DFT results

PBEsol run on rhombohedral Li4NCl in R-3m, (0001)-plane biaxial strain: -3% finished: static dielectric constant = 9
PET-OMat-S (machine-learned potential) run on trigonal Ga2BiN3 in P3m1 finished: formation energy = 0.1 eV per atom
r2SCAN run on hexagonal Ni6ZrSi6 in P6/mmm finished: density of states within about 0.4 eV of the Fermi level = 0.533 states/eV per atom
PBE run on orthorhombic Pd3CoSi8 in Pmmm finished: calculated band gap = 0.0 eV
LDA run on Sr2HfZrO6 in P4/mmm finished: volume = 14 Å³ per atom
PBE run on monoclinic GeO2 in Cc (remark: doubtful) finished: hole mass (harmonic mean over directions) = 4.956 m_e
WC run on bcc V finished: bulk modulus = 198 GPa; vs experimental value: bulk modulus 156 GPa (polycrystal, 298 K)
GLLB-SC run on pyrite-type RuS2 in Pa-3, at 6 GPa finished: electron effective mass = 0.41 electron masses
PW91 run on Mo4FeCoB4 in P4/m, +1% biaxial strain in the (110) plane finished: density of states within about 0.2 eV of the Fermi level = 0.563 states/eV per atom, spin polarisation near the Fermi level = -18.69 %, largest spin moment on one atom = 1.853 μB
PBE run on orthorhombic Zn2Ba in Imma, (001)-plane biaxial strain: -2% finished: volume = 28 Å³ per atom
PET-OMAD-S (machine-learned potential) run on rhombohedral ZnPbTe2 in R-3m finished: elastic constant C44 = 21.31 GPa
PBE run on tetragonal GeSi9 in I-4 (remark: without LO-TO splitting) finished: highest zone-center phonon = 495 cm⁻¹